| Compound | Case | Method | Remark | Quadrupole coupling C_Q of ¹¹⁵In [MHz] |
|---|---|---|---|---|
| amorphous phase of InGaZnO₄ (3 K/ps quench) | In atom (bonded to 6 O; 4.00 Å from the defect) at an O vacancy (charge +2; the missing O was bonded to 2 In and 1 Ga; nearest metals In at 2.5 Å, In at 2.6 Å, Ga at 2.6 Å, Ga at 3.2 Å and Zn at 3.2 Å) | LAK on r2SCAN geometries | such values missed their lab check, which had only other elements; a learned potential made the glass | 249 |